Calculated properties

PET-OMat-S (machine-learned potential) gives ordered TiSi₀.₅Ge₀.₅ (Cmmm, No. 65) an energy of formation of -0.5 eV/atom.
optB88-vdW gives NiTe (R3m, No. 160) a density of states within about 0.2 eV of the Fermi level of 0.587 states/eV per atom.
r²SCAN gives Be₄SO₇ (F4̄3m, No. 216) (remark: doubtful: two programs disagree under PBEsol) an energy of formation of -2.1 eV/atom.
PBEsol predicts that LaFeCo₂ (R3̄m, No. 166) (remark: without LO-TO splitting) has a top optical phonon of 270 cm-1.
PET-OMat-S (machine-learned potential) gives Cu₃Zn₂Al (Cmmm, No. 65) an energy of formation of -0.1 eV/atom.
HSE06 gives Ra2LaMoO6 (Fm-3m) (-0.5% biaxial strain in the (001) plane) a volume of 16 Å³/atom.
r²SCAN gives Th₂NSbO (P3m1, No. 156) (remark: doubtful: the gap is so narrow that the bands may be crossed or inverted) a calculated smallest direct gap of 0.249 eV.
HSE06 gives Ca₃GaO (Pm3̄m, No. 221) (+0.8% biaxial strain in the (001) plane) a density of states within about 0.2 eV of the Fermi level of 0.517 states/eV per atom.